{"formula": "monoclinic HfO2", "case": "lanthanum replacing hafnium complexed with a hydrogen interstitial, charge -2, atom: O with 2 Hf at 1.98 to 2.08 Å, 1 La at 2.28 Å and 1 O at 2.42 Å, 2.3 Å from the defect", "xc": "DFT (r2SCAN)", "ground-state partial charge on oxygen from Bader analysis [e]": -1.28, "change in O Bader charge relative to the perfect crystal [e]": 0.01}
{"formula": "SiMe3Cl adsorbed on graphite(0001)", "case": "coverage 0.77 per nm², intact", "xc": "RPBE-D3//r²SCAN+rVV10", "remark": "not checked against measurements", "binding energy to the surface (negative if bound) [eV]": -0.40}
{"formula": "adsorbate-free GaN(10-10)", "case": "ordered monolayer of the thiol C6H6S (R-SH → RS* + H*, R = phenyl, H* on a surface anion), 3.04 molecules per nm², 1 per cell", "xc": "optB88-vdW on rev-vdW-DF2 geometries", "remark": "this kind of calculation missed its lab check; such changes were mostly too negative", "WF shift vs. uncoated substrate (flat-band vacuum-level step) [eV]": -0.26}
{"formula": "GaAs", "case": "tantalum replacing gallium, net spin 1 μB at charge +1 and 2 μB at charge 0", "xc": "DFT (r2SCAN)", "remark": "such values missed their lab check", "spectral width of the emission at T = 0 K (e⁻ capture, initial q = +1) [eV]": 0.10, "PL band width W(0 K) for hole capture by the 0 state [eV]": 0.10}
{"formula": "CoAl", "sg": "Pm-3m", "case": "in tension along [221], other stresses relaxed", "xc": "DFT (r2SCAN)", "remark": "run without spin, though a magnetic state lies lower at the highest stress; past the first instability in r2SCAN", "volumetric strain at a tensile strain of 17.5% [%]": 11.0, "volumetric strain at a tensile strain of 20% [%]": 12.2, "volumetric strain at a tensile strain of 22.5% [%]": 13.6, "volumetric strain at a tensile strain of 25% [%]": 15.0, "volumetric strain at a tensile strain of 27.5% [%]": 16.3, "volumetric strain at a tensile strain of 30% [%]": 17.4}
{"formula": "SiO2(101) (α-cristobalite, single SiOH: 4.9 nm⁻²)", "case": "N atom (in C3H11AlNO3; bonded to 3 C and Al) of the adsorbed product of the step O-AlH2(NMe3)* + O3 → O-AlH(NMe3)(OOOH)* (earlier: AlH3(NMe3) binds at O-H and loses H as H2), coverage 0.61 per nm²", "xc": "HSE06 ΔSCF on r²SCAN+rVV10 geometries", "remark": "not checked against measurements; the product may have lower forms", "core-level N 1s binding-energy shift (relative to N bonded to 3 C and Al in gaseous AlH3(NMe3)) [eV]": 0.40}
{"formula": "InP", "case": "carbon replacing indium, charge -1, C relaxed off the site, no free-carrier scattering, 1e20 defects/cm³", "xc": "PBEsol (partly with r²SCAN force constants) + T-matrix and Boltzmann transport", "remark": "the same calculation in r2SCAN missed its lab check on dopants that give free carriers; the defect's scattering is probably a little low; rough, as its electronic state depends on the k-points; the force constants are rough", "κph at 300 K for a 20 nm phonon-boundary scattering length [W/(m K)]": 2.84, "κph at 300 K for a 100 nm phonon-boundary scattering length [W/(m K)]": 5.10, "κph at 300 K for a 1000 nm phonon-boundary scattering length [W/(m K)]": 9.03}
{"formula": "Si-substituted Pca2₁ Hf0.25Zr0.75O2, 6.25% of cation sites", "case": "stress-free, one quasi-random Zr23Hf7Si2O64 cell", "xc": "DFT (LDA)", "remark": "a more distorted form of the stress-free polar phase is lower", "one third of the trace of the static dielectric tensor at fixed strain": 27.4, "εaa(0) at fixed strain, a being the long axis": 20.2, "εb at fixed strain (static)": 30.1, "static dielectric tensor component ε33 at fixed strain, with 3 along the polar axis c": 32.0}
{"formula": "amorphous indium gallium zinc oxide with an atomic ratio of In:Ga:Zn = 3:1:1", "case": "O atom (bonded to 2 In and 1 Zn; to 3 In and 1 Zn without the defect; 1.55 Å from the defect) at interstitial H (charge -1; as a hydroxyl; nearest metals Zn at 2.5 Å, In at 2.6 Å, In at 2.6 Å, Ga at 2.6 Å and In at 2.9 Å)", "xc": "DFT (r2SCAN)", "remark": "not checked against measurements; a learned potential made the glass; metals trap two of the electrons, and in HSE06 such forms are almost never as stable as charge +1; includes a lasting rearrangement of the glass; without the cell's charged background, about 0.2 eV higher per unit of positive charge; with the core hole its sign may differ", "initial-state O 1s core-level shift (CLS) from the mean O binding energy in the defect-free film [eV]": 0.12, "defect-induced initial-state shift in the O 1s binding energy of the same atom [eV]": 0.23}
{"formula": "amorphous In-Ga-Zn oxide (In:Ga:Zn = 1:3:2)", "case": "hydroxyl's O at interstitial H (charge +1)", "xc": "r²SCAN with half a core hole", "remark": "such values missed their lab check; a learned potential made the glass; some sites include a lasting rearrangement of the glass", "chemical shift of the O K absorption edge onset relative to the same atom with no defect (top of the range over 35 sites) [eV]": 2.50, "1σ dispersion of the change in onset position of the oxygen K absorption edge over 35 sites [eV]": 0.33, "O K-edge XANES onset-energy shift relative to the defect-free host at the same atom, averaged over the 3 sites coordinated by 2 Ga [eV]": 1.94, "O K-edge XANES onset energy shift with respect to the same atom in the defect-free host, averaged over the 5 sites where the absorber is bonded to 1 Ga and 1 Zn [eV]": 2.00, "O K-edge XANES onset energy shift with respect to the same atom in the defect-free host, averaged over the 3 sites where the absorber is bonded to 1 Ga and 2 Zn [eV]": 2.06, "O K-edge XANES onset energy shift with respect to the same atom in the defect-free host, averaged over the 6 sites where the absorber is bonded to 1 In and 1 Ga [eV]": 2.05}
{"formula": "clean W(100)", "case": "one impact of a neutral 25 eV He atom, incident along the normal, on a line that passes 1.45 Å from W at the top and 1.35 Å from W 1.5 Å below the top, slab at 0 K", "xc": "r²SCAN+rVV10 on r²SCAN geometries", "remark": "not checked against measurements; a longer run might end differently; one trajectory, not a mean", "ΔE_final of the relaxed He-holding slab and everything that left it, at rest, relative to the untouched slab plus free He [eV]": 6.02}
{"formula": "AlN", "case": "iron replacing aluminum, net spin 5 μB at charge 0 and 4 μB at charge -1", "xc": "HISS", "remark": "such values missed their lab check", "vertical emission energy for recombination of a conduction band electron with the defect in charge state 0 [eV]": 2.35, "vertical optical ionization energy, electron to the conduction band, initial charge state -1 [eV]": 3.88, "vertical PL energy, valence band hole captured by the defect at q = -1 [eV]": 2.74, "vertical valence-band-to-defect transition energy, initial charge 0 [eV]": 4.27}
{"formula": "bare amorphous InGaZnO4", "case": "one impact of a neutral 35 eV Ar atom, incident along the normal, aimed at a point 0.1 Å from the middle of the widest gap between the top atoms, on a line that passes 1.13 Å from O 1.8 Å below the top and 1.83 Å from Zn 2.4 Å below the top, slab at 0 K, depths below the host's highest atom, negative above it", "xc": "r²SCAN molecular dynamics", "remark": "one trajectory, not a mean; a learned potential made the glass", "kinetic energy of the substrate at t = 35.4 fs [eV]": 10.42, "kinetic energy of the substrate at t = 42.7 fs [eV]": 9.58, "kinetic energy of the substrate at t = 65.2 fs [eV]": 14.50, "kinetic energy of the substrate at t = 83.4 fs [eV]": 18.30, "kinetic energy of the substrate at t = 181.5 fs [eV]": 12.75, "kinetic energy of the substrate at t = 261.7 fs [eV]": 11.95}
{"formula": "oxygen vacancy in amorphous In–Ga–Sn–O (In:Ga:Sn = 4:1:1)", "case": "mean over sites", "xc": "HSE06 + transition-state theory with r²SCAN prefactors", "remark": "a learned potential made the glass; not checked against measurements; leaves out hops that are too fast for the theory, which lowers the mean", "log10 of the vacancy hop rate (s⁻¹), lowest-barrier hop, charge state +2, 100 °C": 3.2, "log10 of the vacancy hop rate (s⁻¹), lowest-barrier hop, charge state +2, 250 °C": 6.0, "log10 of the vacancy hop rate (s⁻¹), lowest-barrier hop, charge state +2, 400 °C": 7.6}
{"formula": "a-InGaO (In:Ga = 2:1)", "case": "O atom (bonded to 2 In and 1 Ga at 1.86 to 2.21 Å), defect-free, quenched sample 5", "xc": "LAK on r²SCAN geometries", "remark": "such values missed their lab check; a learned potential made the glass; the sign means little, as η is near 1", "¹⁷O quadrupolar coupling constant C_Q [MHz]": 4.89}
{"formula": "IrSi", "sg": "Pnma", "case": "Cr_i migration, axes b < a < c", "xc": "RPBE on r²SCAN geometries", "remark": "not checked against measurements", "activation energy for migration in the [010] direction [eV]": 1.79, "migration barrier within the (100) plane [eV]": 1.81, "3D migration barrier [eV]": 1.99, "solution energy at the highest saddle point, relative to bulk Cr [eV]": 3.52}